DFT results

The (015) surface plane of CoNiPt (Imm2, #44) was studied in DFT-r2SCAN, where its surface energy per unit area equals 2.1 J m⁻². Within r2SCAN+rVV10, the (021) surface plane of K2P2Pd (Cmcm, #63) is found to have a surface energy per unit area of 0.4 J m⁻². Within DFT-r2SCAN, the (100) surface plane of BaKSi2Te8TlZn2 (P222, #16) is found to have a surface energy per unit area of 0.2 J m⁻². Within r2SCAN+rVV10, the (01-12) surface of CsK8Br (P3m1) is found to have a surface energy per unit area of 0.1 J m⁻². Within r2SCAN+D4, the (001) surface plane of CdS2Sb2Se2 (Pnma, #62) is found to have a surface energy per unit area of 0.3 J m⁻². The (011) surface plane of Cl5CsI2 (P-1, #2) was studied in r2SCAN+rVV10, where its surface energy per unit area equals 0.2 J m⁻². The (501) surface plane of disilicon dinitride oxide (Imm2, #44) was studied in DFT-r2SCAN, where its surface energy per unit area equals 2.5 J m⁻². The (112) surface plane of Ba3MoN4 (P-421c, #114) was studied in DFT-r2SCAN (remark: perhaps lowered by a distortion), where its surface energy per unit area equals 0.6 J m⁻². Within r2SCAN+rVV10, the (41-50) surface of NbNOF6 (R3) (remark: perhaps lowered by a distortion) is found to have a surface energy per unit area of 0.1 J m⁻². The (101) surface of GaAl3P2S3 (P21) was studied in DFT-r2SCAN (remark: perhaps lowered by a distortion), where its surface energy per unit area equals 0.6 J m⁻². The (100) surface plane of Al2MgTe4 (I-4, #82) was studied in DFT-r2SCAN, where its surface energy per unit area equals 0.5 J m⁻². The (041) surface of LaSiSb (Cmcm) was studied in DFT-r2SCAN, where its surface energy per unit area equals 0.8 J m⁻². Within r2SCAN+rVV10, the (010) surface plane of HfSr2Te4 (Pbam, #55) is found to have a surface energy per unit area of 0.5 J m⁻². Within DFT-r2SCAN, the (310) surface plane of B2MnMo2 (P4/mbm, #127) is found to have a surface energy per unit area of 3.2 J m⁻². The (110) surface plane of O13Pb4Sn2TeTi (P21, #4) was studied in DFT-r2SCAN (remark: may be polar), where its surface energy per unit area equals 1.0 J m⁻². Within DFT-r2SCAN, the (0001) surface of NaMgScTeSe2 (R3m) is found to have a surface energy per unit area of 0.5 J m⁻². The (111) surface plane of β-manganese sulfide (F-43m, #216) was studied in r2SCAN+rVV10 (remark: may be polar), where its surface energy per unit area equals 1.2 J m⁻². The (110) surface of Na2MgSiS4 (I-42m) was studied in r2SCAN+rVV10 (remark: may be polar), where its surface energy per unit area equals 1.2 J m⁻². The (130) surface plane of As4PdS2Se6Tl2 (C2/m, #12) was studied in r2SCAN+rVV10, where its surface energy per unit area equals 0.3 J m⁻². The (101) surface plane of manganese aluminum boride MAB phase (Cmmm, #65) was studied in DFT-PBEsol, where its surface energy per unit area equals 2.7 J m⁻². The (10-11) surface plane of WC-type tantalum arsenide was studied in r2SCAN+rVV10, where its surface energy per unit area equals 2.3 J m⁻². The (213) surface plane of Sb4SiSnZn2 (I-4, #82) was studied in DFT-r2SCAN (remark: may be polar), where its surface energy per unit area equals 0.6 J m⁻². The (001) surface plane of AsIr2Sb5 (C2/m, #12) was studied in DFT-r2SCAN, where its surface energy per unit area equals 1.0 J m⁻². The (40-1) surface plane of Se4Sn2Zr (C2/m, #12) was studied in r2SCAN+rVV10, where its surface energy per unit area equals 0.2 J m⁻². Within DFT-r2SCAN, the (0001) surface plane of FeO6OsPb2 (R3, #146) (remark: may be polar) is found to have a surface energy per unit area of 0.8 J m⁻². The (100) surface plane of La8NiRh5 (I-4, #82) (nonmagnetic calculation) was studied in DFT-r2SCAN (remark: perhaps lowered by a distortion), where its surface energy per unit area equals 0.9 J m⁻². The (103) surface of CdZnSb4 (P41) was studied in DFT-r2SCAN (remark: may be polar), where its surface energy per unit area equals 0.4 J m⁻². The (100) surface plane of GeNaTe2 (P2/c, #13) was studied in r2SCAN+rVV10 (remark: may be polar), where its surface energy per unit area equals 0.5 J m⁻². Within DFT-r2SCAN, the (101) surface plane of As3B4CuS2 (I-4m2, #119) (remark: may be polar) is found to have a surface energy per unit area of 1.1 J m⁻². The (10-17) surface of Cs4BeSb2 (R-3m) was studied in r2SCAN+rVV10, where its surface energy per unit area equals 0.3 J m⁻². The (0001) surface plane of Al4Ge2NdNi (R-3m, #166) (nonmagnetic calculation) was studied in DFT-r2SCAN, where its surface energy per unit area equals 1.5 J m⁻². The (10-1) surface plane of Ga2RbTe3Tl (P2/m, #10) was studied in r2SCAN+rVV10, where its surface energy per unit area equals 0.3 J m⁻².